First-principles data

At the r²SCAN level, Bi4CaO9 (P2/c) shows a mass density of 8.22 g/cm^3, a decomposition energy ΔE_d (compound minus competing phases) of 25 meV atom⁻¹ and a crystal binding energy relative to isolated atoms of 4.01 eV per atom.
According to r²SCAN+rVV10, BeHgSe2 (Pna21) has a flatness of the equilibrium crystal habit of 1.01, an average surface energy γ_avg of the Wulff particle of 0.468 J/m2 and an energy of formation of a 5 nm nanocrystal of -0.480 eV per atom.
At the GW (G0W0@r²SCAN) level, Al2BeTe4 (I-4) (start: r²SCAN) shows a theoretical band-gap energy of 2.96 eV.
At the r²SCAN level, Yb5Si3 (I4/mcm) shows a volume of 24.3 Å^3/atom.
At the HSE level, HfMg2S4 (Pnma) shows a theoretical band-gap energy of 3.41 eV.
At the r²SCAN+rVV10 level, the D88 Zr5Si3(10-12) surface shows a work function of 3.88 eV.
According to r²SCAN+U, SnCoF6 (R-3) has a mass density of 4.51 g/cm^3 and a decomposition energy ΔE_d (compound minus competing phases) of -73 meV atom⁻¹.
According to r²SCAN+rVV10, the (0001) surface of skippenite (Bi2TeSe2) (R-3m) has a surface energy σ of 0.16 J/m2.